DFT results

monoclinic HfO2, complex of a vacancy on the O sublattice and Al at the Hf position, 3-fold Hf-coordinated O site, mean distance 2.08 Å, total magnetic moment 1 μB for q = +2 and 0 μB for q = +1, metastable configuration for q = +1 by HSE06 + one-dimensional multiphonon theory (remark: the host also self-traps holes; such values missed their lab check badly, and real capture can be far faster) -> direct multiphonon capture cross-section at 300 K (hole capture at charge +1) 6e-19 cm², direct multiphonon capture cross-section at 150 K (hole capture at charge +1) 6e-21 cm², direct multiphonon capture cross-section at 450 K (hole capture at charge +1) 4.8e-18 cm², direct multiphonon capture coefficient at 300 K (hole capture at charge +1) 3.9e-12 cm³/s, activation energy of the capture cross-section near 300 K (hole capture at charge +1) 0.15 eV
4H-SiC, complex of the C self-interstitial and S at the C position, quasi-cubic (k) C site, total magnetic moment 1 μB for q = +3 and 0 μB for q = +2, metastable configuration for q = +2 by r2SCAN + one-dimensional multiphonon theory with HSE06 coupling (remark: the pair isn't bound at some charges; the repulsion is overstated; such values missed their lab check badly, and real capture can be far faster) -> direct multiphonon capture cross-section at 300 K (hole capture at charge +2) 3.3e-21 cm²
GaN, complex of a vacancy on the Ga sublattice and Ca at the Ga position, net magnetization 1 μB (q = -1), 2 μB (q = -2), metastable geometry for q = -2 by HISS + one-dimensional multiphonon theory with HSE06 coupling (remark: one charge is never the lowest (negative U); the pair isn't bound at some charges; such values missed their lab check badly, and real capture can be far faster) -> direct multiphonon capture cross-section at 300 K (electron capture at charge -1) 1.2e-16 cm²
β-Ga2O3 (C2/m), Ca on Ga's site next to a vacancy of Ga, on the Ga site with 4 O neighbours at a mean 1.84 Å and the Ga site with 6 O neighbours at a mean 2.00 Å, net spin 2 μB at charge 0 and 1 μB at charge -1 by r2SCAN + one-dimensional multiphonon theory with HSE06 coupling (remark: the same atoms are lower as another defect; the spin is unsure; from an extrapolated curve; such values missed their lab check badly, and real capture can be far faster) -> direct multiphonon capture cross-section at 300 K (electron capture at charge 0) 1.3e-20 cm²
AlN, complex of H in an interstitial position and Ca at the Al position, total magnetic moment 1 μB for q = +1 and 0 μB for q = 0 by HSE06 + one-dimensional multiphonon theory (remark: the carrier changes its orbital on the way; from an extrapolated curve; such values missed their lab check badly, and real capture can be far faster) -> direct multiphonon capture cross-section at 300 K (hole capture at charge 0) 7.1e-15 cm², direct multiphonon capture cross-section at 150 K (hole capture at charge 0) 1e-14 cm², direct multiphonon capture cross-section at 450 K (hole capture at charge 0) 5.6e-15 cm², direct multiphonon capture coefficient at 300 K (hole capture at charge 0) 6.6e-08 cm³/s, activation energy of the capture cross-section near 300 K (hole capture at charge 0) -0.02 eV
HfZrO4 (Pc), La on Zr's site next to a vacancy of O, on the O site with 1 Hf + 2 Zr neighbours at a mean 2.11 Å, net spin 1 μB at charge +2 and 0 μB at charge +1 by r2SCAN + one-dimensional multiphonon theory with HSE06 coupling (remark: one charge would lose its carrier to a band; the host also self-traps holes; from an extrapolated curve; such values missed their lab check badly, and real capture can be far faster) -> direct multiphonon capture cross-section at 300 K (hole capture at charge +1) 2.9e-21 cm²
Si, complex of Mn in an interstitial position and a B substitutional, total magnetic moment 5 μB for q = +1 and 4 μB for q = 0 by DD-r2SCAN + one-dimensional multiphonon theory with HSE06 coupling (remark: other routes probably dominate; such values missed their lab check badly, and real capture can be far faster) -> direct multiphonon capture cross-section at 300 K (hole capture at charge 0) 3.4e-23 cm²
GaAs, complex of a vacancy on the As sublattice and N at the As position, total magnetic moment 0 μB for q = +1 and 1 μB for q = 0 by HSE06 + one-dimensional multiphonon theory (remark: one charge is never the lowest (negative U); from an extrapolated curve; such values missed their lab check badly, and real capture can be far faster) -> direct multiphonon capture cross-section at 300 K (electron capture at charge +1) 4.2e-13 cm², direct multiphonon capture cross-section at 150 K (electron capture at charge +1) 1e-12 cm², direct multiphonon capture cross-section at 450 K (electron capture at charge +1) 2.4e-13 cm², direct multiphonon capture coefficient at 300 K (electron capture at charge +1) 2e-05 cm³/s, activation energy of the capture cross-section near 300 K (electron capture at charge +1) -0.03 eV